DFT results

compound & symmetry & case & functional & result \\
\hline
ordered NbAs$_{0.5}$P$_{0.5}$ & P-6m2 & - & r2SCAN meta-GGA & bulk modulus B 180 GPa \\
Al$_3$As$_2$P & I-4m2 & - & DFT (PBEsol) & elastic stiffness constant C$_{13}$ 58.23 GPa; elastic stiffness constant C$_{33}$ 113.4 GPa; elastic stiffness constant C$_{44}$ 53.70 GPa; Poisson's ratio ν$_H$ in the Hill approximation 0.272; Vickers hardness (empirical model) 6.260 GPa; polycrystalline P-wave velocity 6.348 km s⁻¹ \\
AlBaGeH & P3m1 & ε$_{biax}$ = +2% in the (0001) plane, all other strains zero & r2SCAN meta-GGA & m$_e$* 0.39 m_e \\
B1 MgS & - & uniaxially strained by +3% along [001], zero transverse strain & HSE06@PBE & theoretical band gap 3.70 eV \\